- amorphous InGaZnO4, O atom (bonded to 1 Ga and 2 Zn; 2.86 Å from the defect) at an O vacancy holding one H (charge -1; as H on metal; the missing O was bonded to 1 In, 1 Ga and 1 Zn; nearest metals Ga at 1.4 Å, In at 1.7 Å, Zn at 2.2 Å, Zn at 3.3 Å and In at 3.5 Å): LAK on r²SCAN geometries (remark: such values missed their lab check; a learned potential made the glass; metals trap two of the electrons, and in HSE06 such forms are almost never as stable as charge +1) electric quadrupole coupling constant C_Q of the O-17 nucleus 5.35 MHz
- amorphous In-Zn oxide (In:Zn = 1:1), O atom (bonded to 1 In and 3 Zn; 2.68 Å from the defect) at an O vacancy holding two H (charge 0; as two H on metals; the missing O was bonded to 3 In and 1 Zn; nearest metals Zn at 1.9 Å, In at 2.1 Å, In at 2.2 Å, In at 2.7 Å and Zn at 3.2 Å): HSE06 on r²SCAN geometries (remark: such values missed their lab check; a learned potential made the glass) electric quadrupole coupling constant C_Q of the O-17 nucleus -1.67 MHz
- amorphous 2:1:1 indium-gallium-zinc oxide, O atom (bonded to 1 Ga and 3 Zn at 1.88 to 2.09 Å), defect-free quenched configuration #3: r2SCAN (remark: such values missed their lab check; a learned potential made the glass) electric quadrupole coupling constant C_Q of the O-17 nucleus 3.71 MHz, EFG asymmetry parameter η 0.21
- amorphous 3:1:1 indium-gallium-zinc oxide, O atom (bonded to 2 In and 1 Ga at 1.82 to 2.13 Å), defect-free quenched configuration #4: HSE06 on r²SCAN geometries (remark: such values missed their lab check; a learned potential made the glass) electric quadrupole coupling constant C_Q of the O-17 nucleus 5.36 MHz
- amorphous In-Ga-Zn oxide (In:Ga:Zn = 1:3:6), O atom (bonded to 2 Ga and 1 Zn at 1.80 to 2.01 Å), defect-free, quenched sample 3: HSE06 on r²SCAN geometries (remark: such values missed their lab check; a learned potential made the glass; the sign means little, as η is near 1) electric quadrupole coupling constant C_Q of the O-17 nucleus 5.69 MHz
- amorphous gallium zinc oxide with an atomic Ga:Zn ratio of 1:2, O atom (bonded to 1 Ga and 2 Zn; 3.57 Å from the defect) at interstitial H (charge -1; as a hydroxyl; nearest metals Ga at 2.3 Å, Zn at 2.4 Å, Ga at 2.7 Å, Ga at 2.8 Å and Zn at 2.9 Å): r2SCAN (remark: such values missed their lab check; a learned potential made the glass; metals trap two of the electrons, and in HSE06 such forms are almost never as stable as charge +1) electric quadrupole coupling constant C_Q of the O-17 nucleus 4.42 MHz, EFG asymmetry parameter η 0.83
- amorphous 2:1:2 indium-gallium-zinc oxide, O atom (bonded to 2 In and 2 Zn; 3.85 Å from the defect) at an O vacancy (charge +2; the missing O was bonded to 2 In, 1 Ga and 1 Zn; nearest metals Zn at 1.9 Å, Ga at 2.0 Å, In at 2.4 Å, In at 2.6 Å and Ga at 3.3 Å): HSE06 on r²SCAN geometries (remark: such values missed their lab check; a learned potential made the glass) electric quadrupole coupling constant C_Q of the O-17 nucleus 3.05 MHz
- amorphous In-Ga-Zn oxide (In:Ga:Zn = 4:2:3), O atom (bonded to 2 In and 2 Zn; 2.53 Å from the defect) at an O vacancy holding one H (charge -1; as H on metal; the missing O was bonded to 3 In; nearest metals In at 1.4 Å, In at 2.1 Å, In at 2.3 Å, Zn at 2.9 Å and Zn at 3.3 Å): HSE06 on r²SCAN geometries (remark: such values missed their lab check; a learned potential made the glass; it may ionize in a larger cell; metals trap two of the electrons, and in HSE06 such forms are almost never as stable as charge +1) electric quadrupole coupling constant C_Q of the O-17 nucleus 2.57 MHz
- amorphous 3:1:2 indium-gallium-zinc oxide, O atom (bonded to 1 In and 3 Zn; 3.39 Å from the defect) at an O vacancy holding one H (charge +1; as H on metal; the missing O was bonded to 1 In, 1 Ga and 2 Zn; nearest metals Zn at 2.0 Å, Zn at 2.0 Å, In at 2.5 Å, Ga at 2.9 Å and Ga at 3.2 Å): LAK on r²SCAN geometries (remark: such values missed their lab check; a learned potential made the glass) electric quadrupole coupling constant C_Q of the O-17 nucleus 2.00 MHz
- amorphous 1:1:2 indium-gallium-zinc oxide, O atom (bonded to 1 In and 2 Ga; 3.03 Å from the defect) at an O vacancy holding one H (charge -1; as H on metal; the missing O was bonded to 2 Ga and 1 Zn; nearest metals Ga at 1.6 Å, Zn at 2.0 Å, In at 3.0 Å, Zn at 3.2 Å and Zn at 3.4 Å): HSE06 on r²SCAN geometries (remark: such values missed their lab check; a learned potential made the glass; it may ionize in a larger cell; metals trap two of the electrons, and in HSE06 such forms are almost never as stable as charge +1; includes a lasting rearrangement of the glass) electric quadrupole coupling constant C_Q of the O-17 nucleus 5.93 MHz
- amorphous 10:1:1 indium-gallium-zinc oxide, O atom (bonded to 4 In; 2.50 Å from the defect) at an O vacancy (charge +2; the missing O was bonded to 4 In; nearest metals In at 2.1 Å, In at 2.3 Å, In at 2.7 Å, In at 2.9 Å and In at 3.2 Å): r2SCAN (remark: such values missed their lab check; a learned potential made the glass) electric quadrupole coupling constant C_Q of the O-17 nucleus -1.50 MHz, EFG asymmetry parameter η 0.68
- amorphous In-Ga-Zn oxide (In:Ga:Zn = 1:3:2), O atom (bonded to 2 Ga and 1 Zn at 1.85 to 1.94 Å) (the lower in coupling of 2 such), defect-free, quenched sample 1: r2SCAN (remark: such values missed their lab check; a learned potential made the glass) electric quadrupole coupling constant C_Q of the O-17 nucleus 5.51 MHz, EFG asymmetry parameter η 0.64
- amorphous In-Ga oxide (In:Ga = 2:1), O atom (neighbours Ga at 1.84 Å (which has 4 O), In at 2.13 Å (5 O), In at 2.23 Å (5 O); 2.42 Å from the defect) at interstitial H (charge -1; as H on metal; nearest metals In at 1.9 Å, In at 2.0 Å, In at 2.4 Å, Ga at 2.7 Å and Ga at 3.2 Å): r2SCAN (remark: such values missed their lab check; a learned potential made the glass; usually not the lowest form at this charge) electric quadrupole coupling constant C_Q of the O-17 nucleus 4.89 MHz, EFG asymmetry parameter η 0.48
- amorphous gallium zinc oxide with an atomic Ga:Zn ratio of 1:1, O atom (neighbours Ga at 1.83 Å (which has 4 O), Zn at 1.94 Å (4 O), Zn at 2.02 Å (4 O); 3.4 Å from the defect) at an O vacancy (charge 0; the missing O was bonded to 1 Ga and 3 Zn; nearest metals Ga at 1.6 Å, Zn at 1.8 Å, Zn at 2.5 Å, Zn at 2.7 Å and Ga at 3.6 Å): LAK on r²SCAN geometries (remark: such values missed their lab check; a learned potential made the glass) electric quadrupole coupling constant C_Q of the O-17 nucleus 3.42 MHz, EFG asymmetry parameter η 0.58
- amorphous 1:1:4 indium-gallium-zinc oxide, O atom (bonded to 2 Ga and 2 Zn; 2.81 Å from the defect) at interstitial H (charge -1; as H on metal; nearest metals Ga at 1.5 Å, Ga at 2.3 Å, Zn at 2.5 Å, Zn at 3.0 Å and Ga at 3.1 Å): LAK on r²SCAN geometries (remark: such values missed their lab check; a learned potential made the glass; usually not the lowest form at this charge) electric quadrupole coupling constant C_Q of the O-17 nucleus 2.74 MHz
- amorphous Ga2O3 (a-Ga2O3), O atom (neighbours Ga at 1.82 Å (which has 4 O), Ga at 1.87 Å (5 O), Ga at 1.94 Å (5 O); 3.14 Å from the defect) at an O vacancy (charge +2; the missing O was bonded to 3 Ga; nearest metals Ga at 1.8 Å, Ga at 2.2 Å, Ga at 2.4 Å, Ga at 2.4 Å and Ga at 3.2 Å): HSE06 on r²SCAN geometries (remark: such values missed their lab check; a learned potential made the glass; includes a lasting rearrangement of the glass; the sign means little, as η is near 1) electric quadrupole coupling constant C_Q of the O-17 nucleus -3.69 MHz, EFG asymmetry parameter η 0.95
- amorphous indium zinc oxide with an atomic In:Zn ratio of 1:5, O atom (bonded to 1 In and 4 Zn at 1.97 to 2.29 Å), defect-free quenched configuration #2: LAK on r²SCAN geometries (remark: such values missed their lab check; a learned potential made the glass) electric quadrupole coupling constant C_Q of the O-17 nucleus -1.61 MHz